1. orthorhombic Ba2ZnAs2 (Ibam): DFT-r2SCAN shear modulus of elasticity 22 GPa, tensile modulus 55 GPa
2. orthorhombic LiUCo2B8 (Pmc21): DFT-r2SCAN shear modulus of elasticity 161 GPa, tensile modulus 382 GPa
3. SrMgNiH4 (P213): DFT-r2SCAN shear modulus of elasticity 33 GPa, tensile modulus 81 GPa
4. zinc-blende BePo (F-43m): DFT-r2SCAN shear modulus of elasticity 35 GPa, tensile modulus 85 GPa
5. AgTaTe2 (P63mc): r2SCAN+rVV10 shear modulus of elasticity 31 GPa, tensile modulus 82 GPa
6. tetragonal Mn4FeS5 (P4/nmm): DFT-r2SCAN shear modulus of elasticity 40 GPa, tensile modulus 100 GPa
7. triclinic NH4Zn4RhZr3F24 (P1): r2SCAN+rVV10 shear modulus of elasticity 26 GPa, tensile modulus 58 GPa
8. trigonal Ba5Nb4O15 (P-3m1): DFT-r2SCAN shear modulus of elasticity 63 GPa, tensile modulus 161 GPa
9. tetragonal Nd2BiN2 (I4/mmm): r2SCAN+rVV10 shear modulus of elasticity 16 GPa, tensile modulus 42 GPa
10. orthorhombic Al4BCP (Imma): DFT-r2SCAN shear modulus of elasticity 96 GPa, tensile modulus 230 GPa
11. monoclinic In2TiS5 (C2/m): r2SCAN+rVV10 shear modulus of elasticity 24 GPa, tensile modulus 61 GPa
12. rhombohedral LiHf4S7 (R3m): r2SCAN+rVV10 shear modulus of elasticity 31 GPa, tensile modulus 76 GPa